Computed values

Calculations on the reactant complex (RC) of the protolysis RuF5(g) + N2H4(g) → Ru(NH2NH)F4(g) + HF(g) (quartet spin state) with r²SCAN-D4//ωB97X-D3(BJ) (remark: not checked against measurements; spin-contaminated) yield an enthalpy relative to the separated reactants at 298 K of -143.6 kJ/mol.
With ωB97M-V//r²SCAN+rVV10, we obtain for the etch step (*O)Si(CH3)3 + HF(g) + NH3(g) → (*O)SiF(CH3)2 + CH4(g) + NH3(g) (HF replacing CH3, with NH3 as the proton's relay) on α-cristobalite SiO2(101) with 2.4 OSiMe3 and 2.4 OH per nm² (1.63 nm² cell) (remark: not checked against measurements; a better way to the gas may need less) a total desorption energy of both volatile products of 0.64 eV.
With r²SCAN, we obtain for interstitial O in Ni2Si (space group Pnma) (most stable site, O next to 2 Si and 4 Ni, O taken from O2 gas) (remark: not checked against measurements) a dissolution energy neglecting zero-point vibrations of 0.07 eV and a zero-point-corrected energy of solution ΔE_sol of 0.09 eV.
With rev-vdW-DF2, we obtain for MeNH2 adsorbed on TiN(111), with a full layer of NH in the places of the next N (coverage 1.08 × 10¹⁴ cm⁻², molecular state) (remark: not checked against measurements; an idealized termination) an adsorption energy, negative when adsorption is favourable of -0.27 eV.
With r²SCAN, we obtain for a Gd substitutional on Hf (Gd_Hf) in ferroelectric orthorhombic HfO2 a Bader charge of the Gd atom in charge state +1 of 2.19 e and a Bader charge of the Gd atom in charge state -1 of 2.20 e.
Calculations on the initial uptake of (ethylcyclopentadienyl)(pyrrolyl)ruthenium after the inhibitor bis(dimethylamino)dimethylsilane (100 Pa; a layer with a one-molecule gap in each cell wherever it stays, which leaves SiOCH with none) on bare Ru(0001) vs. methylated amorphous SiO2 standing in for SiOCH, σ(Si-CH3) = 2.8 nm⁻², σ(OH) = 1.4 nm⁻² (P_prec = 10 Pa) with transition-state theory on r²SCAN+rVV10 (no better than guessing on published processes) (remark: this method missed its lab check on sticking probabilities; first steps on ideal surfaces, not a film's selectivity; one patch of a glass that a learned potential made; the slab may have a lower form; this approach missed its lab check on selectivity; uptake on Ru(0001) is rough) yield a lg of the substrate-to-substrate uptake rate ratio, Ru(0001) divided by SiOCH, T = 150 °C of 13.9 and a lg of the substrate-to-substrate uptake rate ratio, Ru(0001) divided by SiOCH, T = 350 °C of 6.3.
With transition-state theory on ωB97M-V//r²SCAN+rVV10, we obtain for the ligand transfer F* + AlCl(CH3)2 → Cl* + AlF(CH3)2, which hands Cl to a top Al atom (originally bonded to 3 O and 3 F) on surface-fluorinated α-Al2O3(0001), 15.3 F nm⁻² (1.37 nm² surface cell) (remark: r2SCAN+rVV10 missed its lab check on barriers; a surface atom is also pulled from its site; the products lie above the transition state) a base-10 logarithm of the forward rate per unoccupied site in s⁻¹, from the gas at 1 Torr, 150 °C of -11.6, a base-10 logarithm of the forward rate per unoccupied site in s⁻¹, from the gas at 1 Torr, 250 °C of -9.3, a base-10 logarithm of the forward rate per unoccupied site in s⁻¹, from the gas at 1 Torr, 350 °C of -7.6, a common logarithm of the elementary-step rate constant in s⁻¹ at 150 °C, referenced to the adsorbed state of -4.1, a common logarithm of the elementary-step rate constant in s⁻¹ at 250 °C, referenced to the adsorbed state of -1.0 and a common logarithm of the elementary-step rate constant in s⁻¹ at 350 °C, referenced to the adsorbed state of 1.1.
Calculations on a Ga substitutional on Ge (Ga_Ge) in α-GeSe (space group #62) with HSE (remark: not checked against measurements) yield a most positive thermodynamically stable charge state of 1 e and a lowest stable defect charge state of -1 e.
Calculations on dissociative electron ionisation of an isolated TeO2(OH)2 molecule into TeO(OH)2⁺, atomic oxygen and 2 outgoing electrons with ωB97M-V//ωB97X-D3(BJ) (remark: not checked against measurements; unsure, as CCSD(T) disagrees) yield a reaction threshold energy from thermochemistry at 0 K of 11.99 eV.
Calculations on polar orthorhombic (Pca21) ZrO2 with Ni on 6.25% of the cation sites and compensating vacancies on 3.12% of the O sites (stress-free, one quasi-random Zr30Ni2O62 cell, single domain, axis 1 the long one and 3 along the polarization as counted from fluorite) with GGA-PBEsol (remark: not checked against measurements) yield a piezoelectric coefficient e33 of -0.91 C/m2, a piezoelectric coefficient e31 of -0.58 C/m2, a piezoelectric coefficient e32 of -1.30 C/m2, a piezoelectric coefficient e15 of -0.04 C/m2 and a piezoelectric coefficient e24 of 0.81 C/m2.
With PBEsol on r²SCAN+rVV10 geometries, we obtain for an unsupported (101) slab of rutile TiO2 (space group P42/mnm) containing 6 cation layers (2 adsorbed HCl per face in a 2×1 cell (50 Å²)) (remark: not checked against measurements) a surface formation energy (mean of both faces, relative to the crystal and free HCl at 0 K) of 0.16 J/m2 and an adsorption energy per HCl relative to the bare film (negative if favorable) of -1.510 eV.
With PBE0-D3(BJ) on r²SCAN+rVV10 geometries, we obtain for one Kr atom in amorphous SiO2 with one OH group to six Si (modelled as Si36O75H6) (at one cell's bottleneck, in a ring of 10 Si and 10 O atoms, centred 0.55 Å from the nearest atom of the undisturbed glass, closest contact Kr to H 2.52 Å) (remark: not checked against measurements; the glass is a bond-switching model) a permeation activation energy EP (maximum along the most favorable pathway through the glass, measured from the free gas) of 2.33 eV and a diffusion activation energy ED (maximum along the most favourable pathway through the glass, measured from the most stable site) of 2.62 eV.
Calculations on the third intermediate in the aqueous oxidation of the Ge-Si bond of Ge(SiH3)(OH)2-SiH3 (a cluster model of SiGe) by H2O2 with HF (3 further explicit waters, etchant at 1 mol/L, its parts already together, multistep oxidation; at this point: with the bond broken and nothing in its place) with B3LYP-D4/C-PCM yield a r(Ge–Si_leaving) of 3.200 Å.
With GGA-PBEsol, we obtain for Al on Cu's site in θ-CuAl2 (space group I4/mcm) (remark: not checked against measurements) a lowest eigenvalue of the elastic dipole tensor (positive for lattice expansion) of 5.0 eV, a median of the three elastic dipole tensor eigenvalues (positive when the crystal tends to expand) of 5.0 eV and a largest principal value of the elastic dipole tensor (positive for lattice expansion) of 5.9 eV.
With r²SCAN+rVV10, we obtain for the reaction SiHCl3(g) → SiCl3* + H* (dissociative adsorption; SiCl3 goes to the Ge atom and H to the Si atom) at neighbouring atoms of two dimers in one row (bare Si and bare Ge) on 2×1 reconstruction of the clean Si(001) surface (2.36 nm² surface cell) (remark: not checked against measurements) an adsorption energy before reaction, E(adsorbed) − E(separated) of -0.40 eV.
With ωB97M-V/SMD//B3LYP-D4 with no outer waters, we obtain for the neutral complex [NbO(H3SiO4)(OH)2(H2O)2] in water (distorted octahedral, singlet, ligand bound by 1 O, protonated at O ×3; ligand, in any protonation state: silicate) a Nb–ligand Wiberg bond order (O donor) of 0.64, a Wiberg bond index between niobium and the oxo oxygen of 1.83, a smallest WBI between Nb and coordinated OH⁻ of 0.78, a largest Nb–hydroxide Wiberg bond order of 0.85, a Nb–Ow Wiberg bond index (min) of 0.17 and a Nb–H₂O Wiberg bond order (highest value) of 0.27.
With r²SCAN+rVV10, we obtain for a full inhibitor layer of (dimethylamino)trimethylsilane (bound by SiMe3(NMe2) + H* → SiC3H9* + C2H7N) on Ge(100)-(2×1):H with one H per dimer atom (1.28 nm² supercell, coverage of 3.1 molecules/nm²) (remark: the full layer is unfavourable at 200 °C and 100 Pa; this layer may not form) a slab E_HOMO (vacuum level = 0) of -4.04 eV and a conduction band minimum of the slab relative to vacuum of -2.70 eV.
With r²SCAN+rVV10//rev-vdW-DF2, we obtain for the (101) surface of ZrAl3 (space group I4/mmm) (outer planes as cut: Zr/Al/Al/Al at depths of 0.0/0.5/1.0/1.5 Å, axes: 4.0 × 4.0 × 17.3 Å) (remark: not checked against measurements) a surface formation energy (at mid-range chemical potentials) of 2.38 J/m2.
Calculations on the gas-phase reaction AlBr3 + HF → AlFBr2 + HBr with PBE0-D3(BJ) yield a ΔrH(298 K) of -14.9 kJ/mol and an entropy of reaction at 298 K and 1 bar of 13 J/(mol K).
Calculations on an Er dopant on a Sn site in rutile SnO₂ (Δμi = 0 for all elements, relative to the elemental phases) with HSE (remark: a lower state may be missing; the guest's 4f shell is frozen; not checked against measurements) yield a midgap formation energy of -2.78 eV, a most stable charge state with the Fermi level at midgap of -1 e, a defect formation energy of the +1 charge state for EF at the valence band edge of -1.96 eV, a defect formation energy of the 0 charge state for EF at the valence band edge of -1.85 eV and a defect formation energy of the -1 charge state for EF at the valence band edge of -1.35 eV.
Calculations on monoclinic (P21/c) ZrO2 with La on 6.25% of the cation sites and Nb on 6.25% of the cation sites (clamped to the polar phase's (001) plane at -2% biaxial strain, in its own lowest orientation, one quasi-random Zr28La2Nb2O64 cell) with r²SCAN (remark: not checked against measurements) yield a smallest pseudocubic lattice constant of 5.006 Å, a length of the middle pseudocubic axis of 5.206 Å and a longest pseudocubic lattice parameter of 5.467 Å.
With RPBE on rescaled r²SCAN geometries, we obtain for a free-standing 1.21 nm diameter [100] nanowire of cubic NiSi2 (space group #225) (48-atom Ni16Si32 repeat unit) (remark: not checked against measurements) a formation energy per atom relative to the parent bulk crystal at 0 K of 0.320 eV/atom and an effective surface energy γ_eff at 0 K (excess energy per nominal area) of 1.16 J/m2.
With r²SCAN-D4//ωB97X-D3(BJ), we obtain for the gas-phase reaction Si(CH3)3(NHSi(CH3)3) + Si(OH)2(OSiH3)2 → Si(CH3)3(OSi(OH)(OSiH3)2) + Si(CH3)3(NH2) (second reactant: a molecular model of a geminal silanol; surface modeled: silica) (remark: not checked against measurements) a reaction enthalpy ΔHr (298 K) of -61.3 kJ/mol.
With ωB97M-V/SMD//B3LYP-D4, we obtain for NH3-mediated hydrolytic cleavage of the silicon–hydrogen bond of Si(SiH3)3-H (a molecular model of silicon) in water (explicit solvation by 3 further H2O, 1 mol dm⁻³ etchant, by an associative mechanism) (remark: this method missed its lab check) an electronic energy of the reactant complex relative to the isolated reactants of -24.2 kJ/mol, a ΔE_elec of TS1 (Si–O formation, H transfer) vs. separated reactants of 19.8 kJ/mol, an electronic energy ΔE of the addition intermediate referenced to the free reactants of 8.9 kJ/mol, an electronic energy of the second transition state relative to the separated reactants (Si-H breaks and 2 H transfers) of 57.2 kJ/mol and an electronic energy of the post-reactive complex measured from the reactants at infinite separation of -47.8 kJ/mol.